Relaxed structures from a DFT study of interstitial F at the coincidence interface of IrAl(110) with Ta-terminated WC-type TaN(0001)

They can include metastable forms and reference structures, such as a clean host or a free molecule. Learned potentials proposed many of the starting structures, and made any amorphous part.

A periodic cell (Al54FIr54N48Ta64), relaxed in r2SCAN with the first 50 atoms held:
221
Lattice="8.9807 4.2335 0 -8.9807 8.4671 0 -0.5475 1.3397 24.128" pbc="T T T"
Ir -3.8 4.729 0.184
Ir -0.781 4.679 0.174
Ir 2.305 4.663 0.249
Al 0.721 6.828 0.224
Al 3.76 6.801 0.234
Al -5.242 6.853 0.241
Al -2.272 6.851 0.223
Ir -0.743 9.007 0.238
Ir 2.211 8.989 0.209
Al -2.178 2.548 0.258
Al 0.869 2.566 0.292
Al 3.873 2.607 0.28
Ir 5.349 4.683 0.311
Ir 8.356 4.711 0.299
Ir -6.637 8.971 0.268
Ir -3.69 8.994 0.253
Al -2.155 11.092 0.263
Al 0.787 11.089 0.253
N 6.431 4.882 20.532
N 3.621 5.139 20.525
N 0.834 5.423 20.512
N -1.95 5.707 20.502
N -4.744 5.977 20.511
N 5.324 7.54 20.527
N 2.542 7.819 20.501
N -0.244 8.087 20.492
N -3.048 8.346 20.498
N -5.87 8.606 20.514
N 1.433 10.465 20.53
N -1.383 10.711 20.544
N 0.279 13.097 20.529
N 1.943 2.751 20.558
N -0.867 3.027 20.556
N -4.211 10.957 20.553
Ta -1.684 7.385 21.946
Ta 0.398 1.987 22.042
Ta 4.907 4.146 22.007
Ta 2.093 4.402 21.99
Ta -0.686 4.708 21.983
Ta -3.432 4.993 21.979
Ta 6.559 6.486 22.028
Ta 3.816 6.78 21.996
Ta 1.089 7.094 21.966
Ta -4.498 7.653 21.966
Ta -7.346 7.911 21.991
Ta 2.78 9.493 21.986
Ta -0.026 9.739 22.005
Ta -2.857 9.975 22.02
Ta -5.717 10.211 22.03
Ta -1.227 12.38 22.002
Al -2.223 4.706 2.295
Al 0.779 4.71 2.298
Al 3.794 4.715 2.346
Al 3.765 8.944 2.316
Al 0.781 8.951 2.342
Ir -0.692 2.592 2.397
Ir 2.315 2.588 2.426
Al 6.804 4.717 2.385
Ir -6.688 6.848 2.415
Ir -3.708 6.842 2.383
Ir -0.723 6.83 2.361
Ir 2.271 6.83 2.361
Ir 5.278 6.831 2.377
Al -8.161 8.953 2.399
Al -5.17 8.957 2.388
Al -2.195 8.957 2.369
Ir -3.672 11.063 2.446
Ir -0.689 11.076 2.442
Al -2.193 2.611 4.475
Al 0.805 2.612 4.494
Al 3.803 2.608 4.514
Ir -3.693 4.725 4.46
Ir -0.699 4.724 4.46
Ir 2.292 4.724 4.473
Ir 5.29 4.726 4.497
Ir 8.289 4.728 4.516
Al -5.187 6.84 4.493
Al -2.198 6.838 4.472
Al 0.794 6.837 4.46
Al 3.788 6.841 4.46
Ir -6.674 8.958 4.52
Ir -3.686 8.955 4.514
Ir -0.695 8.952 4.497
Ir 2.295 8.956 4.476
Al -2.188 11.072 4.523
Al 0.802 11.072 4.513
Ir -0.688 2.616 6.591
Ir 2.301 2.618 6.618
Al -2.181 4.735 6.566
Al 0.806 4.734 6.583
Al 3.778 4.734 6.577
Al 6.782 4.73 6.598
Ir -6.679 6.845 6.611
Ir 2.305 6.848 6.569
Ir 5.295 6.847 6.571
Ir -3.685 6.855 6.582
Ir -0.687 6.851 6.572
Al -8.155 8.962 6.596
Al -5.184 8.963 6.631
Al -2.19 8.964 6.616
Al 0.808 8.965 6.596
Al 3.808 8.967 6.573
Ir -3.693 11.081 6.626
Ir -0.693 11.077 6.624
Ir -3.661 4.76 8.629
Al -2.19 2.66 8.713
Ir 5.253 4.745 8.669
Ir 8.321 4.739 8.652
Ir -0.674 4.76 8.659
Ir 2.308 4.758 8.695
Al -5.175 6.857 8.75
Al -2.165 6.861 8.711
Al 0.835 6.859 8.704
Al 3.822 6.877 8.714
Ir -6.695 8.969 8.733
Ir -3.693 8.962 8.714
Ir -0.678 8.959 8.697
Ir 2.325 8.963 8.664
Al 0.802 2.639 8.762
Al 3.769 2.61 8.791
Al -2.219 11.052 8.79
Al 0.801 11.075 8.788
Al 6.816 4.753 10.505
Al -2.138 4.799 10.845
Ir -3.61 6.853 10.806
Ir -0.602 6.876 10.824
Ir 5.303 6.997 10.836
Al -2.155 8.941 10.848
Al 0.896 8.954 10.81
Al 3.884 9.022 10.816
Ir -0.729 2.712 10.863
Ir 2.217 2.673 10.913
Al 0.815 4.786 10.867
Al 3.779 4.783 10.893
Ir -6.669 6.82 10.855
Ir 2.366 6.908 10.851
Al -5.215 8.942 10.878
Al -8.252 8.986 10.887
Ir -3.813 11.066 10.935
Ir -0.743 11.052 10.915
F 6.523 4.844 12.231
Ta 0.526 2.063 13.244
Ta -0.665 4.708 13.248
Ta -3.522 4.939 13.241
Ta 3.824 6.755 13.212
Ta 0.961 7.004 13.204
Ta -1.868 7.268 13.216
Ta -4.616 7.556 13.247
Ta 2.648 9.416 13.25
Ta 2.184 4.455 13.275
Ta 6.678 6.621 13.276
Ta -7.333 7.876 13.28
Ta -0.133 9.711 13.259
Ta -2.89 9.998 13.267
Ta -5.656 10.266 13.274
Ta 4.959 4.136 13.381
Ta -1.075 12.344 13.372
N 1.98 2.78 14.734
N -0.83 3.038 14.722
N 0.832 5.413 14.729
N -1.993 5.671 14.721
N -4.802 5.923 14.722
N 5.327 7.517 14.709
N 2.504 7.767 14.691
N -0.309 8.041 14.691
N -3.102 8.32 14.721
N 1.396 10.436 14.733
N 6.482 4.891 14.766
N 3.652 5.146 14.759
N -5.884 8.601 14.752
N -8.664 8.868 14.771
N -1.387 10.714 14.758
N -4.202 10.975 14.764
Ta 0.475 2.065 16.185
Ta 4.966 4.176 16.209
Ta 2.151 4.439 16.18
Ta -0.659 4.704 16.163
Ta -3.468 4.963 16.159
Ta 6.646 6.558 16.183
Ta 3.833 6.816 16.163
Ta 1.024 7.08 16.15
Ta -1.783 7.346 16.154
Ta -4.584 7.611 16.168
Ta -7.381 7.878 16.19
Ta 2.709 9.458 16.16
Ta -0.091 9.725 16.174
Ta -2.895 9.994 16.184
Ta -5.703 10.262 16.192
Ta -1.203 12.381 16.211
N 1.962 2.77 17.642
N -0.844 3.034 17.636
N 6.457 4.889 17.65
N 3.644 5.15 17.641
N 0.837 5.414 17.622
N -1.967 5.679 17.613
N -4.77 5.944 17.615
N 5.328 7.53 17.626
N 2.526 7.795 17.612
N -0.277 8.061 17.609
N -3.083 8.328 17.617
N -5.888 8.592 17.633
N -8.693 8.86 17.648
N 1.408 10.443 17.625
N -1.398 10.707 17.639
N -4.207 10.97 17.647
Ta 0.464 2.06 19.102
Ta 4.953 4.173 19.104
Ta 2.145 4.437 19.09
Ta -0.656 4.705 19.078
Ta -3.456 4.974 19.073
Ta 6.637 6.558 19.095
Ta 3.835 6.824 19.079
Ta 1.037 7.092 19.063
Ta -1.762 7.359 19.059
Ta -4.568 7.624 19.073
Ta -7.38 7.887 19.092
Ta 2.725 9.476 19.074
Ta -0.078 9.741 19.082
Ta -2.888 10.002 19.092
Ta -5.703 10.263 19.099
Ta -1.213 12.38 19.105

A periodic cell (Al54FIr54N48Ta64), relaxed in r2SCAN with the first 50 atoms held:
221
Lattice="8.9807 4.2335 0 -8.9807 8.4671 0 -0.5475 1.3397 24.128" pbc="T T T"
Ir -3.8 4.729 0.184
Ir -0.781 4.679 0.174
Ir 2.305 4.663 0.249
Al 0.721 6.828 0.224
Al 3.76 6.801 0.234
Al -5.242 6.853 0.241
Al -2.272 6.851 0.223
Ir -0.743 9.007 0.238
Ir 2.211 8.989 0.209
Al -2.178 2.548 0.258
Al 0.869 2.566 0.292
Al 3.873 2.607 0.28
Ir 5.349 4.683 0.311
Ir 8.356 4.711 0.299
Ir -6.637 8.971 0.268
Ir -3.69 8.994 0.253
Al -2.155 11.092 0.263
Al 0.787 11.089 0.253
N 6.431 4.882 20.532
N 3.621 5.139 20.525
N 0.834 5.423 20.512
N -1.95 5.707 20.502
N -4.744 5.977 20.511
N 5.324 7.54 20.527
N 2.542 7.819 20.501
N -0.244 8.087 20.492
N -3.048 8.346 20.498
N -5.87 8.606 20.514
N 1.433 10.465 20.53
N -1.383 10.711 20.544
N 0.279 13.097 20.529
N 1.943 2.751 20.558
N -0.867 3.027 20.556
N -4.211 10.957 20.553
Ta -1.684 7.385 21.946
Ta 0.398 1.987 22.042
Ta 4.907 4.146 22.007
Ta 2.093 4.402 21.99
Ta -0.686 4.708 21.983
Ta -3.432 4.993 21.979
Ta 6.559 6.486 22.028
Ta 3.816 6.78 21.996
Ta 1.089 7.094 21.966
Ta -4.498 7.653 21.966
Ta -7.346 7.911 21.991
Ta 2.78 9.493 21.986
Ta -0.026 9.739 22.005
Ta -2.857 9.975 22.02
Ta -5.717 10.211 22.03
Ta -1.227 12.38 22.002
Al -2.239 4.678 2.295
Al 0.767 4.682 2.3
Al 3.781 4.686 2.349
Al 0.77 8.922 2.34
Al 3.75 8.915 2.317
Ir -0.707 2.564 2.398
Ir 2.3 2.558 2.426
Al 6.788 4.689 2.389
Ir -6.704 6.818 2.416
Ir -3.724 6.812 2.385
Ir -0.738 6.801 2.361
Ir 2.257 6.802 2.362
Ir 5.263 6.803 2.381
Al -8.178 8.924 2.401
Al -5.19 8.927 2.39
Al -2.21 8.927 2.367
Ir -3.688 11.033 2.448
Ir -0.705 11.046 2.443
Al -2.224 2.559 4.478
Al 0.774 2.559 4.494
Al 3.772 2.558 4.515
Ir -3.726 4.673 4.467
Ir -0.731 4.671 4.46
Ir 2.265 4.671 4.475
Ir 5.262 4.676 4.506
Ir 8.256 4.676 4.522
Al -5.221 6.787 4.501
Al -2.231 6.783 4.475
Al 0.766 6.784 4.459
Al 3.76 6.789 4.464
Ir -6.711 8.905 4.525
Ir -3.719 8.901 4.513
Ir -0.722 8.901 4.491
Ir 2.264 8.907 4.479
Al -2.217 11.024 4.521
Al 0.773 11.023 4.517
Ir -0.735 2.542 6.595
Ir 2.254 2.542 6.612
Al -2.228 4.662 6.572
Al 0.763 4.661 6.575
Al 3.754 4.664 6.597
Al 6.741 4.661 6.622
Ir -6.73 6.774 6.624
Ir -3.731 6.773 6.596
Ir -0.732 6.775 6.569
Ir 2.261 6.776 6.562
Ir 5.256 6.776 6.581
Al -8.235 8.892 6.622
Al -5.24 8.888 6.62
Al -2.212 8.889 6.579
Al 0.762 8.891 6.599
Al 3.76 8.894 6.583
Ir -3.731 11.014 6.623
Ir -0.74 11.01 6.63
Ir -3.7 8.879 8.642
Al -2.234 2.545 8.731
Ir -3.719 4.642 8.659
Ir -0.73 4.655 8.652
Ir 2.253 4.674 8.669
Ir 5.235 4.665 8.719
Ir 8.211 4.656 8.732
Al -2.227 6.753 8.726
Al 0.77 6.764 8.698
Al 3.764 6.773 8.707
Ir -6.782 8.872 8.729
Ir -0.751 8.869 8.696
Ir 2.259 8.854 8.665
Al 0.739 2.545 8.754
Al 3.713 2.555 8.757
Al -5.273 6.738 8.787
Al -2.267 11 8.792
Al 0.707 10.977 8.793
Al -5.141 8.905 10.545
Al -2.187 4.668 10.84
Ir -3.716 6.73 10.819
Ir -0.682 6.738 10.8
Ir 2.311 6.779 10.839
Al 0.756 8.791 10.81
Al 3.817 8.876 10.803
Ir -0.774 2.598 10.873
Ir 2.16 2.621 10.882
Al 0.759 4.682 10.859
Al 3.705 4.675 10.872
Al 6.677 4.685 10.898
Ir 5.26 6.81 10.866
Al -2.244 8.833 10.874
Al -8.343 8.878 10.898
Ir 2.079 10.827 10.904
Ir -3.855 11.021 10.92
Ir -0.891 10.987 10.926
F -5.787 8.691 12.184
Ta 0.531 2.081 13.238
Ta -0.674 4.716 13.244
Ta -3.495 4.954 13.246
Ta 6.678 6.545 13.229
Ta 3.812 6.786 13.215
Ta 0.966 7.033 13.208
Ta -1.799 7.313 13.238
Ta 2.669 9.473 13.243
Ta 5.045 4.249 13.28
Ta 2.186 4.49 13.257
Ta -4.477 7.571 13.329
Ta -0.078 9.776 13.256
Ta -2.813 10.06 13.272
Ta -5.614 10.404 13.297
Ta -1.122 12.434 13.309
Ta -7.35 7.901 13.363
N 2.005 2.813 14.725
N -0.817 3.047 14.71
N 3.672 5.187 14.738
N 0.842 5.434 14.722
N -1.97 5.683 14.726
N -4.766 5.959 14.735
N 5.335 7.534 14.698
N 2.516 7.805 14.69
N -0.282 8.079 14.704
N -3.059 8.356 14.747
N 1.417 10.472 14.749
N -4.163 11.035 14.744
N 6.497 4.926 14.756
N -5.853 8.635 14.759
N -8.66 8.895 14.771
N -1.366 10.757 14.752
Ta 0.49 2.086 16.181
Ta 4.981 4.207 16.186
Ta 2.167 4.465 16.17
Ta -0.643 4.718 16.159
Ta -3.45 4.98 16.163
Ta 6.66 6.578 16.17
Ta 3.847 6.841 16.158
Ta 1.039 7.103 16.151
Ta -1.761 7.366 16.164
Ta -4.563 7.638 16.188
Ta -7.365 7.906 16.203
Ta 2.726 9.482 16.166
Ta -0.077 9.751 16.176
Ta -2.876 10.025 16.184
Ta -5.68 10.294 16.191
Ta -1.19 12.406 16.199
N 1.974 2.787 17.639
N -0.835 3.047 17.631
N 6.465 4.904 17.644
N 3.655 5.166 17.631
N 0.848 5.428 17.618
N -1.955 5.691 17.614
N -4.759 5.959 17.622
N 5.339 7.544 17.622
N 2.536 7.812 17.612
N -0.265 8.079 17.612
N -3.067 8.347 17.624
N -5.875 8.614 17.637
N -8.686 8.877 17.649
N 1.419 10.46 17.63
N -1.387 10.727 17.637
N -4.194 10.993 17.642
Ta 0.469 2.069 19.1
Ta 4.959 4.183 19.098
Ta 2.151 4.446 19.086
Ta -0.65 4.712 19.076
Ta -3.45 4.981 19.074
Ta 6.642 6.566 19.091
Ta 3.841 6.832 19.076
Ta 1.043 7.1 19.063
Ta -1.755 7.367 19.062
Ta -4.561 7.633 19.078
Ta -7.375 7.897 19.095
Ta 2.731 9.484 19.076
Ta -0.073 9.75 19.083
Ta -2.882 10.012 19.092
Ta -5.697 10.274 19.098
Ta -1.209 12.39 19.102

A periodic cell (Al54FIr54N48Ta64), relaxed in r2SCAN with the first 50 atoms held:
221
Lattice="8.9807 4.2335 0 -8.9807 8.4671 0 -0.5475 1.3397 24.128" pbc="T T T"
Ir -3.8 4.729 0.184
Ir -0.781 4.679 0.174
Ir 2.305 4.663 0.249
Al 0.721 6.828 0.224
Al 3.76 6.801 0.234
Al -5.242 6.853 0.241
Al -2.272 6.851 0.223
Ir -0.743 9.007 0.238
Ir 2.211 8.989 0.209
Al -2.178 2.548 0.258
Al 0.869 2.566 0.292
Al 3.873 2.607 0.28
Ir 5.349 4.683 0.311
Ir 8.356 4.711 0.299
Ir -6.637 8.971 0.268
Ir -3.69 8.994 0.253
Al -2.155 11.092 0.263
Al 0.787 11.089 0.253
N 6.431 4.882 20.532
N 3.621 5.139 20.525
N 0.834 5.423 20.512
N -1.95 5.707 20.502
N -4.744 5.977 20.511
N 5.324 7.54 20.527
N 2.542 7.819 20.501
N -0.244 8.087 20.492
N -3.048 8.346 20.498
N -5.87 8.606 20.514
N 1.433 10.465 20.53
N -1.383 10.711 20.544
N 0.279 13.097 20.529
N 1.943 2.751 20.558
N -0.867 3.027 20.556
N -4.211 10.957 20.553
Ta -1.684 7.385 21.946
Ta 0.398 1.987 22.042
Ta 4.907 4.146 22.007
Ta 2.093 4.402 21.99
Ta -0.686 4.708 21.983
Ta -3.432 4.993 21.979
Ta 6.559 6.486 22.028
Ta 3.816 6.78 21.996
Ta 1.089 7.094 21.966
Ta -4.498 7.653 21.966
Ta -7.346 7.911 21.991
Ta 2.78 9.493 21.986
Ta -0.026 9.739 22.005
Ta -2.857 9.975 22.02
Ta -5.717 10.211 22.03
Ta -1.227 12.38 22.002
Al -2.246 4.667 2.295
Al 0.759 4.671 2.3
Al 3.774 4.675 2.349
Al 0.758 8.911 2.341
Al 3.744 8.904 2.314
Ir 2.291 2.546 2.427
Ir -0.715 2.552 2.4
Al 6.782 4.677 2.39
Ir -6.713 6.806 2.416
Ir -3.732 6.801 2.386
Ir -0.747 6.79 2.361
Ir 2.249 6.79 2.362
Ir 5.255 6.792 2.379
Al -8.187 8.912 2.402
Al -5.198 8.915 2.392
Al -2.219 8.915 2.368
Ir -3.697 11.019 2.447
Ir -0.714 11.034 2.443
Al -2.238 2.538 4.476
Al 0.759 2.539 4.495
Al 3.755 2.536 4.514
Ir -3.741 4.656 4.465
Ir -0.747 4.653 4.462
Ir 2.248 4.651 4.475
Ir 5.246 4.651 4.501
Ir 8.241 4.656 4.525
Al -5.235 6.768 4.5
Al -2.247 6.765 4.48
Al 0.744 6.764 4.462
Al 3.745 6.767 4.461
Ir -6.728 8.884 4.527
Ir -3.736 8.88 4.517
Ir -0.746 8.881 4.495
Ir 2.249 8.886 4.473
Al -2.234 11.002 4.524
Al 0.754 11.003 4.514
Ir -0.754 2.514 6.597
Ir 2.232 2.514 6.614
Al -2.248 4.634 6.57
Al 0.738 4.637 6.577
Al 3.731 4.633 6.593
Al 6.723 4.632 6.618
Ir -6.756 6.746 6.621
Ir -3.76 6.749 6.605
Ir 2.239 6.748 6.562
Ir 5.234 6.74 6.565
Ir -0.762 6.751 6.578
Al -8.254 8.863 6.634
Al -5.266 8.862 6.624
Al -2.272 8.861 6.614
Al 0.753 8.863 6.569
Al 3.736 8.863 6.578
Ir -3.759 10.98 6.627
Ir -0.764 10.983 6.63
Ir -3.748 4.575 8.631
Ir -0.74 8.843 8.641
Al -2.257 2.506 8.723
Ir -0.757 4.627 8.658
Ir 2.225 4.63 8.671
Ir 5.209 4.633 8.698
Ir 8.188 4.619 8.743
Al 0.741 6.724 8.705
Al 3.738 6.728 8.695
Ir -6.801 8.848 8.738
Ir -3.819 8.838 8.726
Ir 2.224 8.825 8.674
Al 0.713 2.511 8.752
Al 3.689 2.502 8.774
Al -5.312 6.71 8.755
Al -2.302 6.71 8.764
Al -2.312 10.976 8.777
Al 0.694 10.959 8.802
Al -2.185 8.853 10.573
Al -2.214 4.637 10.818
Ir -3.919 6.54 10.797
Ir -0.728 6.73 10.814
Ir 2.283 6.722 10.825
Al 0.759 8.783 10.83
Al 3.749 8.755 10.781
Ir -0.797 2.561 10.874
Ir 2.148 2.557 10.89
Al 0.734 4.64 10.858
Al 3.686 4.633 10.87
Al 6.643 4.628 10.89
Ir 5.248 6.745 10.859
Al -5.402 8.81 10.876
Al -8.346 8.867 10.906
Ir -0.908 10.939 10.947
Ir 2.095 10.9 10.915
Ir -3.893 11.014 10.904
F -2.941 8.508 12.17
Ta 0.543 2.088 13.238
Ta -0.666 4.718 13.245
Ta -3.498 4.975 13.232
Ta 6.675 6.555 13.227
Ta 3.816 6.794 13.212
Ta 0.999 7.042 13.22
Ta 2.71 9.502 13.247
Ta -5.625 10.319 13.247
Ta 5.043 4.261 13.27
Ta 2.184 4.491 13.254
Ta -1.712 7.282 13.317
Ta -4.545 7.65 13.322
Ta -7.289 7.945 13.304
Ta -0.023 9.803 13.264
Ta -2.797 10.173 13.317
Ta -1.098 12.467 13.308
N 2.013 2.81 14.717
N -0.814 3.055 14.708
N 3.677 5.19 14.733
N 0.854 5.436 14.728
N -1.958 5.695 14.735
N -4.762 5.978 14.729
N 5.339 7.551 14.693
N 2.527 7.815 14.691
N -0.257 8.087 14.727
N -3.047 8.377 14.745
N 1.442 10.495 14.747
N -4.151 11.041 14.736
N 6.507 4.942 14.753
N -5.845 8.644 14.76
N -8.639 8.912 14.765
N -1.343 10.785 14.755
Ta 0.5 2.094 16.177
Ta 4.988 4.215 16.182
Ta 2.176 4.468 16.166
Ta -0.635 4.725 16.164
Ta -3.444 4.991 16.16
Ta 6.666 6.589 16.168
Ta 3.854 6.849 16.155
Ta 1.05 7.109 16.16
Ta -1.752 7.379 16.178
Ta -4.553 7.649 16.186
Ta -7.354 7.918 16.195
Ta 2.735 9.492 16.166
Ta -0.063 9.765 16.179
Ta -2.865 10.038 16.192
Ta -5.672 10.301 16.182
Ta -1.179 12.422 16.197
N 1.981 2.791 17.635
N -0.83 3.053 17.63
N 6.47 4.911 17.642
N 3.661 5.171 17.628
N 0.855 5.431 17.619
N -1.95 5.697 17.619
N -4.752 5.966 17.62
N 5.344 7.551 17.62
N 2.543 7.817 17.614
N -0.256 8.087 17.618
N -3.062 8.355 17.626
N -5.869 8.621 17.637
N -8.678 8.883 17.645
N 1.427 10.469 17.629
N -1.377 10.737 17.64
N -4.19 11 17.641
Ta 0.472 2.072 19.099
Ta 4.962 4.186 19.096
Ta 2.155 4.448 19.085
Ta -0.647 4.715 19.078
Ta -3.447 4.984 19.074
Ta 6.645 6.569 19.09
Ta 3.844 6.835 19.075
Ta 1.048 7.103 19.066
Ta -1.752 7.371 19.065
Ta -4.559 7.637 19.077
Ta -7.371 7.9 19.093
Ta 2.734 9.488 19.076
Ta -0.068 9.755 19.085
Ta -2.879 10.017 19.093
Ta -5.694 10.277 19.097
Ta -1.206 12.394 19.101

A periodic cell (Al54FIr54N48Ta64), relaxed in r2SCAN with the first 50 atoms held:
221
Lattice="8.9807 4.2335 0 -8.9807 8.4671 0 -0.5475 1.3397 24.128" pbc="T T T"
Ir -3.8 4.729 0.184
Ir -0.781 4.679 0.174
Ir 2.305 4.663 0.249
Al 0.721 6.828 0.224
Al 3.76 6.801 0.234
Al -5.242 6.853 0.241
Al -2.272 6.851 0.223
Ir -0.743 9.007 0.238
Ir 2.211 8.989 0.209
Al -2.178 2.548 0.258
Al 0.869 2.566 0.292
Al 3.873 2.607 0.28
Ir 5.349 4.683 0.311
Ir 8.356 4.711 0.299
Ir -6.637 8.971 0.268
Ir -3.69 8.994 0.253
Al -2.155 11.092 0.263
Al 0.787 11.089 0.253
N 6.431 4.882 20.532
N 3.621 5.139 20.525
N 0.834 5.423 20.512
N -1.95 5.707 20.502
N -4.744 5.977 20.511
N 5.324 7.54 20.527
N 2.542 7.819 20.501
N -0.244 8.087 20.492
N -3.048 8.346 20.498
N -5.87 8.606 20.514
N 1.433 10.465 20.53
N -1.383 10.711 20.544
N 0.279 13.097 20.529
N 1.943 2.751 20.558
N -0.867 3.027 20.556
N -4.211 10.957 20.553
Ta -1.684 7.385 21.946
Ta 0.398 1.987 22.042
Ta 4.907 4.146 22.007
Ta 2.093 4.402 21.99
Ta -0.686 4.708 21.983
Ta -3.432 4.993 21.979
Ta 6.559 6.486 22.028
Ta 3.816 6.78 21.996
Ta 1.089 7.094 21.966
Ta -4.498 7.653 21.966
Ta -7.346 7.911 21.991
Ta 2.78 9.493 21.986
Ta -0.026 9.739 22.005
Ta -2.857 9.975 22.02
Ta -5.717 10.211 22.03
Ta -1.227 12.38 22.002
Al -2.215 4.717 2.297
Al 0.791 4.721 2.303
Al 0.793 8.964 2.344
Al 3.774 8.956 2.319
Ir -0.683 2.605 2.4
Ir 2.325 2.6 2.429
Al 3.804 4.727 2.351
Al 6.811 4.73 2.388
Ir -0.712 6.842 2.362
Ir 2.282 6.842 2.364
Ir 5.287 6.843 2.38
Ir -6.679 6.861 2.417
Ir -3.698 6.855 2.384
Al -8.152 8.966 2.402
Al -5.163 8.97 2.392
Al -2.184 8.969 2.37
Ir -3.662 11.075 2.45
Ir -0.678 11.089 2.445
Al -2.178 2.632 4.48
Al 0.824 2.634 4.5
Al 3.823 2.632 4.521
Ir -3.675 4.747 4.464
Ir -0.679 4.744 4.465
Ir 2.315 4.747 4.483
Ir 5.311 4.749 4.508
Ir 8.305 4.751 4.523
Al -5.17 6.861 4.495
Al -2.176 6.857 4.471
Al 0.816 6.857 4.463
Al 3.808 6.861 4.468
Ir -6.658 8.982 4.527
Ir -3.663 8.976 4.515
Ir -0.672 8.974 4.498
Ir 2.314 8.977 4.482
Al -2.167 11.098 4.526
Al 0.821 11.097 4.517
Ir -0.666 2.646 6.601
Ir 2.327 2.652 6.62
Al -2.157 4.759 6.575
Al 0.833 4.762 6.587
Al 3.823 4.766 6.607
Al 6.814 4.766 6.627
Ir -6.652 6.878 6.613
Ir -3.651 6.877 6.583
Ir -0.656 6.877 6.574
Ir 2.331 6.88 6.581
Ir 5.323 6.881 6.578
Al -8.168 8.997 6.614
Al -5.146 8.998 6.623
Al -2.145 8.996 6.607
Al 0.842 8.997 6.605
Al 3.832 8.994 6.585
Ir -3.656 11.116 6.632
Ir -0.664 11.113 6.634
Al -2.152 2.671 8.742
Ir -3.63 4.768 8.652
Ir -0.644 4.783 8.667
Ir 2.334 4.795 8.701
Ir 5.321 4.813 8.703
Ir 8.313 4.787 8.736
Al -5.109 6.884 8.727
Al -2.112 6.886 8.7
Al 0.867 6.901 8.714
Al 3.847 6.907 8.725
Ir -6.68 9.015 8.678
Ir -3.614 9.005 8.7
Ir -0.63 8.999 8.701
Ir 2.361 9.012 8.691
Al 0.828 2.668 8.765
Al 3.834 2.682 8.78
Al -2.155 11.135 8.799
Al 0.841 11.125 8.792
Al -5.187 9.048 10.618
Ir -6.531 6.932 10.844
Ir -3.519 6.863 10.789
Ir -0.567 6.907 10.826
Ir -0.686 2.739 10.881
Ir 2.29 2.703 10.904
Al -2.106 4.815 10.862
Al 0.834 4.823 10.864
Al 3.79 4.84 10.874
Al 6.793 4.85 10.889
Ir 2.386 6.954 10.868
Ir 5.332 6.973 10.875
Al -8.173 9.028 10.893
Al -2.059 9.004 10.859
Al 0.936 9.035 10.857
Al 3.922 9.065 10.852
Ir -0.65 11.128 10.892
Ir -3.667 11.273 10.879
F -4.501 9.072 12.343
Ta 6.685 6.52 13.242
Ta 3.829 6.744 13.234
Ta 0.94 6.995 13.208
Ta -1.907 7.234 13.187
Ta -4.73 7.251 13.219
Ta 0.51 2.055 13.258
Ta 5.038 4.193 13.283
Ta 2.187 4.474 13.27
Ta -0.66 4.695 13.252
Ta -3.511 4.878 13.257
Ta -7.409 7.805 13.276
Ta 2.593 9.34 13.262
Ta -0.162 9.712 13.287
Ta -2.831 10.077 13.303
Ta -5.738 10.383 13.316
Ta -1.146 12.384 13.299
N -0.834 3.023 14.723
N 0.827 5.407 14.734
N -2.001 5.65 14.719
N 5.322 7.484 14.721
N 2.49 7.733 14.719
N -0.334 8.025 14.682
N -3.14 8.309 14.652
N -5.902 8.57 14.705
N 1.367 10.407 14.749
N 1.969 2.788 14.753
N 6.476 4.89 14.758
N 3.662 5.148 14.751
N -4.818 5.864 14.759
N -8.686 8.864 14.759
N -1.407 10.722 14.773
N -4.208 11.009 14.768
Ta -1.802 7.335 16.137
Ta 0.468 2.056 16.186
Ta 4.963 4.174 16.196
Ta 2.147 4.437 16.182
Ta -0.666 4.692 16.163
Ta -3.474 4.94 16.168
Ta 6.643 6.547 16.178
Ta 3.827 6.803 16.172
Ta 1.007 7.068 16.154
Ta -4.597 7.597 16.15
Ta -7.392 7.868 16.178
Ta 2.692 9.435 16.174
Ta -0.11 9.715 16.178
Ta -2.911 9.987 16.178
Ta -5.707 10.253 16.185
Ta -1.213 12.376 16.2
N 1.96 2.764 17.641
N -0.848 3.028 17.637
N 6.453 4.882 17.649
N 3.64 5.142 17.641
N 0.83 5.407 17.624
N -1.974 5.671 17.612
N -4.778 5.933 17.615
N 5.325 7.519 17.631
N 2.517 7.784 17.62
N -0.29 8.054 17.608
N -3.094 8.32 17.606
N -5.895 8.584 17.623
N -8.699 8.853 17.642
N 1.398 10.437 17.627
N -1.408 10.704 17.636
N -4.214 10.967 17.641
Ta 0.462 2.056 19.101
Ta 4.951 4.169 19.101
Ta 2.143 4.433 19.09
Ta -0.66 4.701 19.078
Ta -3.46 4.97 19.074
Ta 6.635 6.554 19.095
Ta 3.832 6.819 19.081
Ta 1.031 7.088 19.065
Ta -1.769 7.356 19.055
Ta -4.573 7.62 19.067
Ta -7.384 7.884 19.088
Ta 2.72 9.472 19.076
Ta -0.084 9.738 19.082
Ta -2.893 9.998 19.088
Ta -5.706 10.259 19.096
Ta -1.217 12.377 19.102
